Simulation summary

formula; case; theory; remark; interlayer spacing between cation layers 7 and 8 (numbered from the positively polarized surface) [Å]
freestanding (101)-oriented HfO2 thin film 8 cation layers thick, cut from the ferroelectric orthorhombic Pca2_1 phase; c as the polar axis, 1 O removed from each side per 36 Å² cell, 2 Cl added for every O removed; r2SCAN+rVV10; "not checked against measurements; it may have no barrier to the lower form; only metastable"; 1.681